InP (indium phosphide), Mg-H pair (Mg_In–H_i), charge 0, C3v symmetry | PBEsol at r²SCAN's lattice (remark: the cell may be too small) | bond length H-P (at the defect, 64-site cell, one k-point): 1.429 Å | bond length Mg-H (at the defect, 64-site cell, one k-point): 2.086 Å